DFT results

Crystal  Space group  System  Functional  Remark  Surface energy per unit area [J/m2]
MgPt5Pd2  I4/mmm  (100) surface, 3.9 Å film  SevenNet-0 (machine-learned potential)  -  1.53
Ca4SnP  P4/mmm  (101) surface, 8.2 Å film  HISS+SOC  doubtful: it includes the strain energy of another functional's geometry  0.49
Cd2ZnTe3  Cc  (010) surface, 13.5 Å film  HSE06 hybrid DFT  -  0.24
GaNbO4  P2/c  (010) surface, 11.1 Å film  r2SCAN meta-GGA  -  1.23